Computed values

We ran PBEsol+DMFT on rhombohedral AlW₆Nb (space group R-3m, no. 166) and found that its largest lasting moment of a d shell in the paramagnet is 0.006 μB, its largest instantaneous moment of a d shell is 1.686 μB and its mass enhancement of the quasiparticles is 1.003.